Simulation summary

## tin silicide Sn<sub>5</sub>Si<sub>3</sub> in #38
DFT-r2SCAN results
formation energy: 0.15 eV per atom

## Mg<sub>2</sub>Hg<sub>2</sub>Se<sub>3</sub>Te in #160
vdW-DF3-opt1 results
remark: doubtful: it includes the strain energy of another functional's geometry
formation energy: -0.61 eV per atom